Simulation summary

## monoclinic zirconia, Nb$_{\mathrm{Zr}}$ center, charge 0, spin 1/2, about C1 symmetry, nucleus: Zr with 7 O at 2.05 to 2.28 Å, 3.43 Å from the atom with the most spin
DD-PBE0 on HSE06 geometries results
remark: not checked against measurements
e²qQ/h (⁹¹Zr): -23.2 MHz